Computed values

Mg/Ti co-doped zinc-blende AlN (4.17% Mg and 4.17% Ti, as fractions of cation sites), fully relaxed, single Al₄₄Mg₂Ti₂N₄₈ SQS / PBEsol (remark: not checked against measurements) / ΔE vs. wurtzite (B4): 57.5 meV per formula unit
Be+Hf co-substituted rocksalt AlN (cation-site fractions: 16.7% Be, 16.7% Hf), fully relaxed, single Al₃₂Be₈Hf₈N₄₈ SQS / r2SCAN+rVV10 (remark: this method missed its lab check) / ΔE vs. wurtzite (B4): 225.0 meV per formula unit
Nd-doped zinc-blende GaN (8.33% of cations replaced), fully relaxed, single Ga₄₄Nd₄N₄₈ SQS / r2SCAN+rVV10 (remark: not checked against measurements; sensitive to the k-mesh or electronic state) / ΔE vs. wurtzite (B4): 20.8 meV per formula unit
Zn+Nb co-substituted rocksalt GaN (cation-site fractions: 8.33% Zn, 4.17% Nb), fully relaxed, single Ga₄₂Zn₄Nb₂N₄₈ SQS / r2SCAN+rVV10 (remark: this method missed its lab check) / ΔE vs. wurtzite (B4): 792.5 meV per formula unit
zinc blende AlN with Zn on 8.33% of the cation sites and Hf on 8.33% of the cation sites, stress-free, one quasi-random Al40Zn4Hf4N48 cell / r2SCAN (remark: not checked against measurements) / ΔE vs. wurtzite (B4): 38.2 meV per formula unit
Hf-doped layered hexagonal Al₀.₇₅Sc₀.₂₅N with charge-compensating cation vacancies (Hf on 12.5%, vacancies on 4.17% of cation sites), layers held flat, fully relaxed, single Al₂₈Sc₁₂Hf₆N₄₈ SQS / LDA (remark: not checked against measurements) / ΔE vs. wurtzite (B4): 29.1 meV per formula unit
Mg+Zr co-substituted rocksalt AlN (cation-site fractions: 12.5% Mg, 12.5% Zr), fully relaxed, single Al₃₆Mg₆Zr₆N₄₈ SQS / r2SCAN+rVV10 (remark: this method missed its lab check) / ΔE vs. wurtzite (B4): 171.9 meV per formula unit
Lu-doped zinc-blende Ga₀.₇₅Sc₀.₂₅N (16.7% of cations replaced), fully relaxed, single Ga₂₈Sc₁₂Lu₈N₄₈ SQS / r2SCAN+rVV10 (remark: not checked against measurements) / ΔE vs. wurtzite (B4): 75.9 meV per formula unit
layered hexagonal (held flat) Al0.67Sc0.33N with La on 4.17% of the cation sites, stress-free, one quasi-random Al30Sc16La2N48 cell / HSE06 on r2SCAN+rVV10 geometries (remark: not checked against measurements) / ΔE vs. wurtzite (B4): 125.3 meV per formula unit
rock salt Al0.75Sc0.25N with Gd on 2.08% of the cation sites, stress-free, one quasi-random Al35Sc12GdN48 cell / PBEsol (remark: the same calculation in r2SCAN+rVV10 missed its lab check) / ΔE vs. wurtzite (B4): 98.9 meV per formula unit
B3 (zinc blende) GaN substitutionally doped with 4.17 cation% Mg and 4.17 anion% O, fully relaxed, single Ga₄₆Mg₂N₄₆O₂ SQS / r2SCAN+rVV10 (remark: not checked against measurements) / ΔE vs. wurtzite (B4): 16.5 meV per formula unit
cubic rocksalt (B1) Ga₀.₇₅Sc₀.₂₅N with 8.33% aluminum substitution on the cation sublattice, fully relaxed, single Ga₃₂Sc₁₂Al₄N₄₈ SQS / r2SCAN (remark: the same calculation in r2SCAN+rVV10 missed its lab check) / ΔE vs. wurtzite (B4): 497.3 meV per formula unit
In-doped zinc-blende AlN (8.33% of cations replaced), fully relaxed, single Al₄₄In₄N₄₈ SQS / PBEsol (remark: not checked against measurements) / ΔE vs. wurtzite (B4): 36.2 meV per formula unit
cubic rocksalt (B1) Al₀.₆₇Sc₀.₃₃N with 4.17% indium substitution on the cation sublattice, fully relaxed, single Al₃₀Sc₁₆In₂N₄₈ SQS / r2SCAN (remark: the same calculation in r2SCAN+rVV10 missed its lab check) / ΔE vs. wurtzite (B4): 182.4 meV per formula unit
vacancy-compensated Ge-doped rocksalt GaN (Ge on 6.25% and vacancies on 2.08% of all cation sites), fully relaxed, single Ga₄₄Ge₃N₄₈ SQS / LDA (remark: the same calculation in r2SCAN+rVV10 missed its lab check) / ΔE vs. wurtzite (B4): 805.1 meV per formula unit
vacancy-compensated Si-doped rocksalt Al₀.₇₅Sc₀.₂₅N (Si on 6.25% and vacancies on 2.08% of all cation sites), fully relaxed, single Al₃₂Sc₁₂Si₃N₄₈ SQS / LDA (remark: the same calculation in r2SCAN+rVV10 missed its lab check) / ΔE vs. wurtzite (B4): 73.8 meV per formula unit
cubic rocksalt (B1) AlN with 25% yttrium substitution on the cation sublattice, fully relaxed, single Al₃₆Y₁₂N₄₈ SQS / HSE06 on r2SCAN+rVV10 geometries (remark: the same calculation in r2SCAN+rVV10 missed its lab check) / ΔE vs. wurtzite (B4): 346.9 meV per formula unit
Zn/Hf co-doped zinc-blende AlN (16.7% Zn and 16.7% Hf, as fractions of cation sites), fully relaxed, single Al₃₂Zn₈Hf₈N₄₈ SQS / r2SCAN+rVV10 (remark: not checked against measurements) / ΔE vs. wurtzite (B4): 32.5 meV per formula unit
planar-constrained hexagonal h-Al₀.₇₅Sc₀.₂₅N with 12.5% of the cations replaced by Gd, fully relaxed, single Al₃₀Sc₁₂Gd₆N₄₈ SQS / LDA (remark: not checked against measurements) / ΔE vs. wurtzite (B4): 90.3 meV per formula unit
planar-constrained hexagonal h-AlN with 41.7% of the cations replaced by Gd, fully relaxed, single Al₂₈Gd₂₀N₄₈ SQS / r2SCAN (remark: not checked against measurements) / ΔE vs. wurtzite (B4): 200.7 meV per formula unit
Lu-doped zinc-blende Al₀.₆₇Sc₀.₃₃N (12.5% of cations replaced), fully relaxed, single Al₂₆Sc₁₆Lu₆N₄₈ SQS / r2SCAN (remark: not checked against measurements) / ΔE vs. wurtzite (B4): 143.0 meV per formula unit
zinc blende AlN with Zn on 8.33% of the cation sites and V on 4.17% of the cation sites, stress-free, one quasi-random Al42Zn4V2N48 cell / r2SCAN+rVV10 (remark: not checked against measurements) / ΔE vs. wurtzite (B4): 80.5 meV per formula unit
rock salt Al0.75Sc0.25N with Lu on 2.08% of the cation sites, stress-free, one quasi-random Al35Sc12LuN48 cell / LDA (remark: the same calculation in r2SCAN+rVV10 missed its lab check) / ΔE vs. wurtzite (B4): 57.1 meV per formula unit
cubic rocksalt (B1) AlN with 8.33% lanthanum substitution on the cation sublattice, fully relaxed, single Al₄₄La₄N₄₈ SQS / HSE06 on r2SCAN+rVV10 geometries (remark: the same calculation in r2SCAN+rVV10 missed its lab check) / ΔE vs. wurtzite (B4): 430.7 meV per formula unit
B-doped zinc-blende Al₀.₆₇Sc₀.₃₃N (16.7% of cations replaced), fully relaxed, single Al₂₄Sc₁₆B₈N₄₈ SQS / PBEsol (remark: not checked against measurements) / ΔE vs. wurtzite (B4): 121.7 meV per formula unit
Yb-doped zinc-blende AlN (8.33% of cations replaced), fully relaxed, single Al₄₄Yb₄N₄₈ SQS / PBEsol (remark: not checked against measurements) / ΔE vs. wurtzite (B4): 56.0 meV per formula unit
B3 (zinc blende) AlN substitutionally doped with 4.17 cation% Ti and 4.17 anion% C, fully relaxed, single Al₄₆Ti₂C₂N₄₆ SQS / HSE06 on r2SCAN+rVV10 geometries (remark: not checked against measurements) / ΔE vs. wurtzite (B4): 54.5 meV per formula unit
layered hexagonal (held flat) Zn0.67Mg0.33O with uncompensated vacancies on 2.08% of the O sites, fully relaxed, single Zn₃₂Mg₁₆O₄₇ SQS / r2SCAN+rVV10 (remark: not checked against measurements) / ΔE vs. wurtzite (B4): 46.3 meV per formula unit
rock salt Al0.67Sc0.33N with Ca on 12.5% of the cation sites and compensating vacancies on 4.17% of the N sites, stress-free, one quasi-random Al26Sc16Ca6N46 cell / r2SCAN (remark: the same calculation in r2SCAN+rVV10 missed its lab check) / ΔE vs. wurtzite (B4): 118.6 meV per formula unit
zinc blende ZnO with uncompensated vacancies on 6.25% of the O sites, unstrained Zn₄₈O₄₅ supercell / r2SCAN (remark: not checked against measurements) / ΔE vs. wurtzite (B4): 17.0 meV per formula unit
titanium-doped zinc blende GaN, 12.5% of cation sites, with vacancy compensation on 4.17% of cation sites, fully relaxed, single Ga₄₀Ti₆N₄₈ SQS / PBEsol (remark: not checked against measurements) / ΔE vs. wurtzite (B4): 34.6 meV per formula unit
Ca+Si co-substituted rocksalt AlN (cation-site fractions: 12.5% Ca, 12.5% Si), fully relaxed, single Al₃₆Ca₆Si₆N₄₈ SQS / r2SCAN (remark: the same calculation in r2SCAN+rVV10 missed its lab check) / ΔE vs. wurtzite (B4): 455.1 meV per formula unit